[a mean-field microkinetic model on RPBE//rev-vdW-DF2 (worse than guessing on published processes)] thermal ALD of Mo3Si on Si-terminated Mo3Si(110) from Mo((CH3)3CN)2(N(CH3)2)2, then SiH4, then H2, doses: 10 Pa for 2 s then 100 Pa for 10 s then 100 Pa for 10 s, with 5 s purges (remark: this model missed its lab check; growth from the precursor alone may be false; the model has no sink for the precursor's carbon, so any that stays limits growth; saturation is unsure, as dense layers rebuild the surface; no growth of Mo3Si; that may be false, as this functional puts deposition too far uphill): net Mo growth per cycle at 100 °C = 0.00 atoms/nm², net Si growth per cycle at 100 °C = 0.00 atoms/nm², net Mo growth per cycle at 200 °C = 0.00 atoms/nm², net Si growth per cycle at 200 °C = 0.00 atoms/nm², net Mo growth per cycle at 300 °C = 0.00 atoms/nm², net Si growth per cycle at 300 °C = 0.00 atoms/nm²
[a mean-field microkinetic model on r²SCAN+rVV10//rev-vdW-DF2 (worse than guessing on published processes)] MoCl₅/O₂ thermal ALD process for Mo on Mo(110), doses: 10 Pa for 2 s then 100 Pa for 10 s, with 5 s purges (remark: this model missed its lab check; saturation is unsure, as dense layers rebuild the surface; no growth of Mo, with solid MoO2 favoured; that may be false, as this functional puts deposition too far uphill): net Mo growth per cycle at 100 °C = 0.00 atoms/nm², net Mo growth per cycle at 200 °C = 0.00 atoms/nm², net Mo growth per cycle at 300 °C = 0.00 atoms/nm², net Mo growth per cycle at 400 °C = 0.00 atoms/nm²